DFT results

1. low-density amorphous InGaZnO4 (5.53 g/cm³), 24 Ga atoms, defect-free, melt-quenched sample 2: r2SCAN (remark: such values missed their lab check; a learned potential made the glass) average absolute nuclear quadrupole coupling constant C_Q of ⁷¹Ga across all sites 17.0 MHz, mean abs(C_Q) of ⁷¹Ga (18 sites, Ga–O CN = 4) 16.7 MHz, mean abs(C_Q) of ⁷¹Ga (6 sites, Ga–O CN = 5) 17.9 MHz
2. amorphous In-Ga-Zn-O (In:Ga:Zn = 5:1:3), 8 Ga atoms, defect-free, melt-quenched sample 4: LAK on r2SCAN geometries (remark: such values missed their lab check; a learned potential made the glass) average absolute nuclear quadrupole coupling constant C_Q of ⁷¹Ga across all sites 14.8 MHz, mean abs(C_Q) of ⁷¹Ga (6 sites, Ga–O CN = 4) 14.8 MHz
3. In-Ga-O in the amorphous phase (In:Ga at. ratio 1:1), 36 Ga atoms, defect-free, melt-quenched sample 3: HSE06 on r2SCAN geometries (remark: such values missed their lab check; a learned potential made the glass) average absolute nuclear quadrupole coupling constant C_Q of ⁷¹Ga across all sites 16.2 MHz, mean abs(C_Q) of ⁷¹Ga (23 sites, Ga–O CN = 4) 15.5 MHz, mean abs(C_Q) of ⁷¹Ga (11 sites, Ga–O CN = 5) 16.4 MHz
4. amorphous In-Ga-Zn-O (In:Ga:Zn = 3:1:2), 12 Ga atoms, defect-free, melt-quenched sample 2: r2SCAN (remark: such values missed their lab check; a learned potential made the glass) average absolute nuclear quadrupole coupling constant C_Q of ⁷¹Ga across all sites 17.5 MHz, mean abs(C_Q) of ⁷¹Ga (6 sites, Ga–O CN = 4) 18.6 MHz, mean abs(C_Q) of ⁷¹Ga (5 sites, Ga–O CN = 5) 15.9 MHz